Computed values

amorphous Fe91Ta9 | DFT-r2SCAN (remark: a learned potential made the glass) | dens.: 8.862 g/cm³ | ⟨CN⟩: 12.824 | bond length (mean): 2.630 angstrom | ΔEf: 0.123 eV per atom
a-Al₀.₅₆Si₀.₄₄OxNy (N/(N+O) = 0.05) | r2SCAN+rVV10 (remark: a learned potential made the glass) | mass density ρm: 2.76 g/cm³
a-B₂₅Fe₅₇P₁₈ | DFT-r2SCAN (remark: a learned potential made the glass) | mass density ρm: 6.46 g/cm³
a-In₀.₆Al₀.₄O₁.₅ | r2SCAN+rVV10 (remark: a learned potential made the glass) | dens.: 5.531 g/cm³ | Young's modulus: 117.360 GPa | average coordination number of the cations: 5.125 | bond length (mean): 2.031 angstrom | ΔEf: -2.350 eV per atom
amorphous In46Sn27Ga14Zn13 oxide | r2SCAN+rVV10 (remark: a learned potential made the glass) | dens.: 6.504 g/cm³ | Young's modulus: 115.196 GPa | average coordination number of the cations: 5.464 | bond length (mean): 2.087 angstrom | ΔEf: -1.784 eV per atom
a-La₀.₇₃Sr₀.₂₇O₁.₃₆₅ | r2SCAN+rVV10 (remark: a learned potential made the glass) | dens.: 5.682 g/cm³ | Young's modulus: 64.065 GPa | average coordination number of the cations: 5.915 | bond length (mean): 2.457 angstrom | ΔEf: -3.445 eV per atom
amorphous Co70Hf18Al12 | DFT-r2SCAN (remark: a learned potential made the glass) | mass density ρm: 9.80 g/cm³
amorphous Al41B37Mg22 oxide | r2SCAN+rVV10 (remark: a learned potential made the glass) | mass density ρm: 2.71 g/cm³
amorphous Hf74Zr18La8 oxynitride with 37% N | r2SCAN+rVV10 (remark: a learned potential made the glass) | dens.: 8.752 g/cm³ | Young's modulus: 143.240 GPa | average coordination number of the cations: 6.027 | bond length (mean): 2.166 angstrom | ΔEf: -2.929 eV per atom
a-Sn₀.₆₅Zn₀.₂₂W₀.₁₃O₁.₉₁ | r2SCAN+rVV10 (remark: a learned potential made the glass) | dens.: 6.506 g/cm³ | Young's modulus: 110.916 GPa | average coordination number of the cations: 5.495 | bond length (mean): 2.030 angstrom | ΔEf: -1.803 eV per atom
a-Al₁₄B₁₁N₂₀Ni₅₅ | DFT-r2SCAN (remark: a learned potential made the glass) | mass density ρm: 6.45 g/cm³
amorphous Co86Zr8B6 | DFT-r2SCAN (remark: a learned potential made the glass) | mass density ρm: 8.47 g/cm³
a-In₀.₆₆Si₀.₂₂Ge₀.₁₂O₁.₆₇ | r2SCAN+rVV10 (remark: a learned potential made the glass) | mass density ρm: 5.57 g/cm³
amorphous Ge30Sb18Te52 | r2SCAN+rVV10 (remark: a learned potential made the glass) | mass density ρm: 5.68 g/cm³
a-Ag₂₅Ge₉Sb₁₄Te₅₂ | r2SCAN+rVV10 (remark: a learned potential made the glass) | mass density ρm: 6.56 g/cm³
amorphous Si41Y37Sc15Al7 oxide | a learned potential | dens.: 3.740 g/cm³ | number density (ρN): 75.866 atoms/nm³ | average coordination number of the cations: 5.288
a-In₀.₅₅Hf₀.₂₉Sn₀.₁₆O₁.₇₂₅ | r2SCAN+rVV10 (remark: a learned potential made the glass) | dens.: 7.594 g/cm³ | Young's modulus: 124.400 GPa | average coordination number of the cations: 5.904 | bond length (mean): 2.126 angstrom | ΔEf: -2.382 eV per atom
a-As₃₈Se₃₆Te₂₆ | r2SCAN+rVV10 (remark: a learned potential made the glass) | mass density ρm: 4.83 g/cm³
amorphous B₁₂Co₈Fe₆₈Nb₁₂ alloy | DFT-r2SCAN (remark: a learned potential made the glass) | dens.: 7.757 g/cm³ | ⟨CN⟩: 12.365 | bond length (mean): 2.567 angstrom | ΔEf: 0.066 eV per atom
a-Ge₂₀Sb₁₄Se₆₆ | r2SCAN+rVV10 (remark: a learned potential made the glass) | mass density ρm: 4.49 g/cm³
a-Al₀.₅₄Mg₀.₄₆OxNy (N/(N+O) = 0.29) | r2SCAN+rVV10 (remark: a learned potential made the glass) | dens.: 2.957 g/cm³ | Young's modulus: 155.402 GPa | average coordination number of the cations: 4.326 | bond length (mean): 1.935 angstrom | ΔEf: -2.473 eV per atom
amorphous Ta54Hf25Ti6Te15 oxide | r2SCAN+rVV10 (remark: a learned potential made the glass) | dens.: 7.346 g/cm³ | Young's modulus: 89.802 GPa | average coordination number of the cations: 5.569 | bond length (mean): 2.001 angstrom | ΔEf: -2.929 eV per atom
amorphous Zn60Ga15Sn14In11 oxide | r2SCAN+rVV10 (remark: a learned potential made the glass) | mass density ρm: 5.99 g/cm³
a-Si₀.₉₁Mg₀.₀₉OxNy (N/(N+O) = 0.36) | a learned potential | dens.: 2.617 g/cm³ | number density (ρN): 78.641 atoms/nm³ | average coordination number of the cations: 4.049